cubic diamond (C)
functional: r2SCAN
phonon frequency ω of the mode with the highest Raman intensity: 1324 cm⁻¹
percentage of the total Raman spectral area in the strongest line: 100
Raman scattering efficiency S of the strongest mode: 910 ×10⁻⁹ per cm per sr
spectrally integrated Raman efficiency (all bands): 910 ×10⁻⁹ per cm per sr
mean ε$_{∞}$: 5.78
observed: electronic permittivity 5.76 (diamond)

Mg$_{3}$S$_{2}$Se in Cc, no. 9
functional: r2SCAN
phonon frequency ω of the mode with the highest Raman intensity: 292 cm⁻¹
percentage of the total Raman spectral area in the strongest line: 18
Raman scattering efficiency S of the strongest mode: 9.6 ×10⁻⁹ per cm per sr
spectrally integrated Raman efficiency (all bands): 52 ×10⁻⁹ per cm per sr
mean ε$_{∞}$: 3.93

Au$_{3}$P$_{11}$ in Cm, no. 8
functional: r2SCAN
phonon frequency ω of the mode with the highest Raman intensity: 292 cm⁻¹
percentage of the total Raman spectral area in the strongest line: 11
Raman scattering efficiency S of the strongest mode: 6000 ×10⁻⁹ per cm per sr
spectrally integrated Raman efficiency (all bands): 53000 ×10⁻⁹ per cm per sr
mean ε$_{∞}$: 13.93

BaO$_{3}$Pt in P6$_{3}$mc, no. 186
functional: r2SCAN
phonon frequency ω of the mode with the highest Raman intensity: 624 cm⁻¹
percentage of the total Raman spectral area in the strongest line: 38
Raman scattering efficiency S of the strongest mode: 600 ×10⁻⁹ per cm per sr
spectrally integrated Raman efficiency (all bands): 1600 ×10⁻⁹ per cm per sr
mean ε$_{∞}$: 4.69

Ag$_{5}$F$_{8}$La in I$\bar{4}$m2, no. 119
functional: r2SCAN
phonon frequency ω of the mode with the highest Raman intensity: 63 cm⁻¹
percentage of the total Raman spectral area in the strongest line: 27
Raman scattering efficiency S of the strongest mode: 120 ×10⁻⁹ per cm per sr
spectrally integrated Raman efficiency (all bands): 460 ×10⁻⁹ per cm per sr
mean ε$_{∞}$: 3.29

Al$_{2}$S$_{2}$Te in I4$_{1}$md, no. 109
functional: r2SCAN+rVV10 and r2SCAN
phonon frequency ω of the mode with the highest Raman intensity: 268 cm⁻¹
percentage of the total Raman spectral area in the strongest line: 34
Raman scattering efficiency S of the strongest mode: 1000 ×10⁻⁹ per cm per sr
spectrally integrated Raman efficiency (all bands): 3000 ×10⁻⁹ per cm per sr
mean ε$_{∞}$: 5.20

BaMgF4 in Cmc21
functional: r2SCAN
phonon frequency ω of the mode with the highest Raman intensity: 95 cm⁻¹
percentage of the total Raman spectral area in the strongest line: 13
Raman scattering efficiency S of the strongest mode: 3.1 ×10⁻⁹ per cm per sr
spectrally integrated Raman efficiency (all bands): 24 ×10⁻⁹ per cm per sr
mean ε$_{∞}$: 2.23

N$_{2}$OSrW in Pca2$_{1}$, no. 29
functional: r2SCAN
phonon frequency ω of the mode with the highest Raman intensity: 271 cm⁻¹
percentage of the total Raman spectral area in the strongest line: 33
Raman scattering efficiency S of the strongest mode: 26000 ×10⁻⁹ per cm per sr
spectrally integrated Raman efficiency (all bands): 78000 ×10⁻⁹ per cm per sr
mean ε$_{∞}$: 7.63

Ag3Cu3P2S8 in P1
functional: r2SCAN
phonon frequency ω of the mode with the highest Raman intensity: 384 cm⁻¹
percentage of the total Raman spectral area in the strongest line: 44
Raman scattering efficiency S of the strongest mode: 7600 ×10⁻⁹ per cm per sr
spectrally integrated Raman efficiency (all bands): 17000 ×10⁻⁹ per cm per sr
mean ε$_{∞}$: 7.51

GeIn$_{2}$O$_{6}$Zn in R3, no. 146
functional: r2SCAN
phonon frequency ω of the mode with the highest Raman intensity: 213 cm⁻¹
percentage of the total Raman spectral area in the strongest line: 20
Raman scattering efficiency S of the strongest mode: 46 ×10⁻⁹ per cm per sr
spectrally integrated Raman efficiency (all bands): 230 ×10⁻⁹ per cm per sr
mean ε$_{∞}$: 4.30

Li$_{2}$O$_{5}$Si$_{2}$ in Ccc2, no. 37
functional: r2SCAN
phonon frequency ω of the mode with the highest Raman intensity: 416 cm⁻¹
percentage of the total Raman spectral area in the strongest line: 20
Raman scattering efficiency S of the strongest mode: 9.7 ×10⁻⁹ per cm per sr
spectrally integrated Raman efficiency (all bands): 48 ×10⁻⁹ per cm per sr
mean ε$_{∞}$: 2.41

Ag$_{2}$SSe$_{3}$Y$_{2}$ in Cm, no. 8
functional: r2SCAN
phonon frequency ω of the mode with the highest Raman intensity: 155 cm⁻¹
percentage of the total Raman spectral area in the strongest line: 13
Raman scattering efficiency S of the strongest mode: 260 ×10⁻⁹ per cm per sr
spectrally integrated Raman efficiency (all bands): 2100 ×10⁻⁹ per cm per sr
mean ε$_{∞}$: 7.64

In2W3O12 in Pbcn
functional: r2SCAN
phonon frequency ω of the mode with the highest Raman intensity: 1032 cm⁻¹
percentage of the total Raman spectral area in the strongest line: 21
Raman scattering efficiency S of the strongest mode: 67 ×10⁻⁹ per cm per sr
spectrally integrated Raman efficiency (all bands): 320 ×10⁻⁹ per cm per sr
mean ε$_{∞}$: 2.80

cubic K$_{2}$O$_{3}$Sn$_{2}$
functional: r2SCAN
phonon frequency ω of the mode with the highest Raman intensity: 231 cm⁻¹
percentage of the total Raman spectral area in the strongest line: 51
Raman scattering efficiency S of the strongest mode: 1800 ×10⁻⁹ per cm per sr
spectrally integrated Raman efficiency (all bands): 3500 ×10⁻⁹ per cm per sr
mean ε$_{∞}$: 4.58

C$_{12}$H$_{6}$N$_{4}$O$_{2}$Zn in Pc, no. 7
functional: r2SCAN+rVV10 and r2SCAN
phonon frequency ω of the mode with the highest Raman intensity: 1532 cm⁻¹
percentage of the total Raman spectral area in the strongest line: 10
Raman scattering efficiency S of the strongest mode: 310 ×10⁻⁹ per cm per sr
spectrally integrated Raman efficiency (all bands): 3200 ×10⁻⁹ per cm per sr
mean ε$_{∞}$: 3.32

Ni$_{4}$Sb$_{4}$TiZr$_{2}$ in I$\bar{4}$2m, no. 121
functional: r2SCAN
phonon frequency ω of the mode with the highest Raman intensity: 222 cm⁻¹
percentage of the total Raman spectral area in the strongest line: 39
Raman scattering efficiency S of the strongest mode: 3600 ×10⁻⁹ per cm per sr
spectrally integrated Raman efficiency (all bands): 9400 ×10⁻⁹ per cm per sr
mean ε$_{∞}$: 18.84